Simulation summary

4H-SiC in #186, starting from the P63mc structure by r2SCAN meta-GGA (remark: doubtful: it includes the strain energy of another functional's geometry) → E − E(R3m) 0.06 meV per atom